At the harmonic transition-state theory on r2SCAN+rVV10//rev-vdW-DF2 level, the reaction CH3CHC* → CH2CHC* + H* on Al/Cu-terminated η2-CuAl(001) (axes b < c < a) (remark: the same calculation in rev-vdW-DF2 missed its lab check on barriers; the barrier may be too low, as DFT didn't follow the whole path) shows a log10 k_fwd (s⁻¹) at 200 °C of 0.3, a log10 k_fwd (s⁻¹) at 300 °C of 2.4, a log10 k_fwd (s⁻¹) at 400 °C of 3.8 and a lg(k_rev/s⁻¹) at 300 °C, site-normalised, unit coverages of 3.8.
At the r2SCAN level, an O atom (bonded to 1 In, 1 Ga and 2 Zn; 2.79 Å from the defect) at an O vacancy holding one H (charge +1; as H on metal; the missing O was bonded to 1 In, 1 Ga and 1 Zn; nearest metals Zn at 1.9 Å, In at 2.2 Å, In at 3.0 Å, Zn at 3.1 Å and Zn at 3.1 Å) in amorphous indium gallium zinc oxide with an atomic ratio of In:Ga:Zn = 2:1:3 (remark: such values missed their lab check; a learned potential made the glass; includes a lasting rearrangement of the glass) shows an oxygen-17 quadrupolar coupling C_Q of 1.02 MHz and a quadrupole asymmetry parameter η of 0.34.
At the PBEsol (partly with r2SCAN force constants) + T-matrix and Boltzmann transport level, Pb incorporated on the In sublattice (Pb_In) in ZnInGaO4 (#160) (orientationally averaged, ordered configuration, +1 charge state, without scattering by free carriers) (remark: the same calculation in r2SCAN missed its lab check on dopants that give free carriers; the defect's scattering is probably a little low; the real, disordered material conducts heat much less well) shows a critical defect concentration for a 10% drop in κ_L at 300 K of 8e+19 per cm³.
According to G0W0@ωB97X-D3(BJ)//ωB97X-D3(BJ), gaseous InCl3(PH3) (name: trichloro(phosphine)indium) (remark: not checked against measurements) has an IE of occupied level 2, numbered from the top with degenerate levels merged of 11.5 eV, an IE of occupied level 3, numbered from the top with degenerate levels merged of 12.5 eV, an IE of occupied level 4, numbered from the top with degenerate levels merged of 12.8 eV, an IE of occupied level 5, numbered from the top with degenerate levels merged of 15.2 eV, an IE of occupied level 6, numbered from the top with degenerate levels merged of 16.0 eV and an IE of occupied level 7, numbered from the top with degenerate levels merged of 23.1 eV.